When polar orthorhombic (Pca2_1) Hf0.5Zr0.5O2, La on 6.25% of cation sites, Al on 6.25% of cation sites, compensating O vacancies on 3.12% of O sites (fully relaxed, single Hf14Zr14La2Al2O62 SQS) is calculated with r2SCAN meta-GGA (remark: not checked against measurements; the polar phase is strongly distorted), the calculated band-gap energy (counting any defect levels) is 4.09 eV.
When the reaction N-H* + ZrCl4 → N-ZrCl3* + HCl (first ligand exchange) on α-cristobalite SiO2(101) with 4.9 NH2 per nm² (1.63 nm² cell) is calculated with HSE06-D3(BJ)//r2SCAN+rVV10 with a ωB97M-V cluster correction (remark: not checked against measurements; the surface is metastable, as it has a lower form), the binding energy of the reactant to the surface (negative if bound) is -1.87 eV, the reaction energy from separated reactants to separated products is -0.52 eV, the reaction energy ΔE from non-interacting reactants to adsorbed products, desorption not included is -0.78 eV and the energy change on desorption of the product molecule (adsorbed → gas) is 0.27 eV.